First-principles data

r²SCAN+rVV10 predicts that a neutral Si atom on Ga's site in adsorbate-free GaSb(110) (1.58 nm² surface cell) has a mean length of the Si atom's bonds to the host (in the top atomic layer) of 2.59 Å, a mean length of the Si atom's bonds to the host (in the second atomic layer) of 2.61 Å, a mean length of the Si atom's bonds to the host (in the third atomic layer) of 2.62 Å, a mean length of the Si atom's bonds to the host (in the fourth atomic layer) of 2.62 Å and a mean length of the Si atom's bonds to the host (in the sixth atomic layer) of 2.63 Å.